Simulation summary

| formula | symmetry | case | theory | G0W0 electron effective mass along the lightest direction [m_e] | largest principal electron effective mass (G₀W₀) [m_e] | assured G0W0 electron DOS effective mass [m_e] | G0W0 Fermi surface complexity factor for electrons | assured Fermi surface complexity factor for electrons from G0W0 |
|---|---|---|---|---|---|---|---|---|
| CdPdO₃ | R3̄ | start: r²SCAN, carriers: electrons | G₀W₀@r2SCAN | 1.30 | 1.97 | 5.60 | 6.1 | 6.1 |
| PtZr₂Se₆ | P3̄1m | start: r²SCAN, carriers: electrons | G₀W₀@r2SCAN | 0.91 | 4.63 | 2.12 | 2.6 | 2.3 |
| Li₄HgP₂ | Cc | start: r²SCAN, carriers: electrons | G₀W₀@r2SCAN | 0.26 | 2.21 | 0.29 | 1.7 | 0.9 |